First-principles data

Formula, System, Theory, Remark, Result
a-InGaZnO4, "O atom (bonded to 1 In and 2 Ga; 3.08 Å from the defect) at an O vacancy with one H 2.4 Å away (charge -1; as H on metal; the missing O was bonded to 3 In and 1 Ga; the metals nearest to the vacant site are Ga at 1.4 Å, In at 1.9 Å, In at 2.1 Å, In at 2.5 Å and Ga at 3.4 Å)", LAK on r2SCAN geometries, "such values missed their lab check; a learned potential made the glass; it may ionize in a larger cell; metals trap two of the electrons, and in HSE06 such forms are almost never as stable as charge +1", quadrupole coupling C_Q of ¹⁷O 3.38 MHz
amorphous indium gallium zinc oxide with an atomic ratio of In:Ga:Zn = 3:1:2, "O atom (bonded to 1 In and 2 Ga; 2.69 Å from the defect) at an O vacancy holding one H (charge -1; as H on metal; the missing O was bonded to 1 In and 2 Zn; nearest metals Zn at 1.8 Å, In at 1.9 Å, Zn at 1.9 Å, In at 3.1 Å and Ga at 3.5 Å)", LAK on r2SCAN geometries, "such values missed their lab check; a learned potential made the glass; it may ionize in a larger cell; metals trap two of the electrons, and in HSE06 such forms are almost never as stable as charge +1", quadrupole coupling C_Q of ¹⁷O 4.37 MHz
In-Zn-O in the amorphous phase (In:Zn at. ratio 1:2), "O atom (bonded to 2 In and 2 Zn; 3.16 Å from the defect) at interstitial H (charge +1; as a hydroxyl; nearest metals Zn at 2.4 Å, Zn at 2.5 Å, Zn at 2.6 Å, Zn at 2.7 Å and In at 2.7 Å)", HSE06 on r2SCAN geometries, such values missed their lab check; a learned potential made the glass, quadrupole coupling C_Q of ¹⁷O 1.97 MHz
Ga-Zn-O in the amorphous phase (Ga:Zn at. ratio 1:2), "O atom (bonded to 1 Ga and 3 Zn; 3.74 Å from the defect) at interstitial H (charge -1; as a hydroxyl; nearest metals Zn at 2.2 Å, Zn at 2.4 Å, Zn at 2.5 Å, Zn at 2.6 Å and Zn at 2.7 Å)", HSE06 on r2SCAN geometries, "such values missed their lab check; a learned potential made the glass; metals trap two of the electrons, and in HSE06 such forms are almost never as stable as charge +1; includes a lasting rearrangement of the glass", quadrupole coupling C_Q of ¹⁷O 2.79 MHz
In-Zn-O in the amorphous phase (In:Zn at. ratio 1:3), "O atom (bonded to 2 In and 2 Zn; 3.69 Å from the defect) at an O vacancy holding one H (charge -1; as H on metal; the missing O was bonded to 1 In and 3 Zn; nearest metals In at 1.7 Å, Zn at 1.9 Å, Zn at 2.0 Å, Zn at 2.2 Å and Zn at 3.1 Å)", LAK on r2SCAN geometries, "such values missed their lab check; a learned potential made the glass; it may ionize in a larger cell; metals trap two of the electrons, and in HSE06 such forms are almost never as stable as charge +1", quadrupole coupling C_Q of ¹⁷O 2.75 MHz
amorphous In-Ga-Zn oxide (In:Ga:Zn = 3:2:1), "O atom (bonded to 2 In and 1 Ga; 3.27 Å from the defect) at an O vacancy holding one H (charge +1; as H on metal; the missing O was bonded to 2 In and 2 Ga; nearest metals Ga at 1.8 Å, Ga at 2.1 Å, In at 2.5 Å, In at 2.6 Å and In at 3.6 Å)", LAK on r2SCAN geometries, such values missed their lab check; a learned potential made the glass, quadrupole coupling C_Q of ¹⁷O -3.62 MHz
amorphous In-Ga-Zn oxide (In:Ga:Zn = 1:4:1), "O atom (bonded to 1 In and 3 Ga; 2.87 Å from the defect) at an O vacancy holding one H (charge -1; as H on metal; the missing O was bonded to 3 Ga and 1 Zn; nearest metals Ga at 1.5 Å, Ga at 1.8 Å, Zn at 2.2 Å, Ga at 2.4 Å and Zn at 3.4 Å)", HSE06 on r2SCAN geometries, "such values missed their lab check; a learned potential made the glass; it may ionize in a larger cell; metals trap two of the electrons, and in HSE06 such forms are almost never as stable as charge +1", quadrupole coupling C_Q of ¹⁷O 2.97 MHz
In-Ga-O in the amorphous phase (In:Ga at. ratio 1:1), "O atom (bonded to 1 In and 2 Ga; to 2 In and 2 Ga without the defect; 2.78 Å from the defect) at an O vacancy with one H 3.3 Å away (charge -1; as H on metal; the missing O was bonded to 1 In and 2 Ga; the metals nearest to the vacant site are In at 1.5 Å, Ga at 1.7 Å, Ga at 2.7 Å, Ga at 3.5 Å and In at 3.7 Å)", HSE06 on r2SCAN geometries, "such values missed their lab check; a learned potential made the glass; metals trap two of the electrons, and in HSE06 such forms are almost never as stable as charge +1", quadrupole coupling C_Q of ¹⁷O 6.38 MHz
In-Ga-O in the amorphous phase (In:Ga at. ratio 3:1), "O atom (bonded to 3 In at 2.11 to 2.14 Å), quenched, defect-free, sample ID 5", DFT (r2SCAN), such values missed their lab check; a learned potential made the glass, quadrupole coupling C_Q of ¹⁷O 4.23 MHz; field-gradient asymmetry η 0.24
amorphous Ga-Zn oxide (Ga:Zn = 5:1), "O atom (bonded to 3 Ga; 3.39 Å from the defect) at an O vacancy holding one H (charge -1; as H on metal; the missing O was bonded to 2 Ga and 1 Zn; nearest metals Ga at 1.6 Å, Ga at 1.6 Å, Zn at 2.3 Å, Ga at 2.9 Å and Ga at 3.1 Å)", LAK on r2SCAN geometries, such values missed their lab check; a learned potential made the glass; metals trap two of the electrons, quadrupole coupling C_Q of ¹⁷O 4.16 MHz
amorphous indium gallium zinc oxide with an atomic ratio of In:Ga:Zn = 1:2:1, "O atom (bonded to 1 In and 2 Ga at 1.85 to 2.20 Å), quenched, defect-free, sample ID 8", HSE06 on r2SCAN geometries, such values missed their lab check; a learned potential made the glass, quadrupole coupling C_Q of ¹⁷O 6.20 MHz
amorphous In-Zn oxide (In:Zn = 1:1), "O atom (bonded to 3 In and 2 Zn; 3.52 Å from the defect) at interstitial H (charge +1; as a hydroxyl; nearest metals Zn at 2.5 Å, Zn at 2.5 Å, Zn at 2.5 Å, In at 2.7 Å and In at 2.8 Å)", HSE06 on r2SCAN geometries, such values missed their lab check; a learned potential made the glass; includes a lasting rearrangement of the glass, quadrupole coupling C_Q of ¹⁷O 1.16 MHz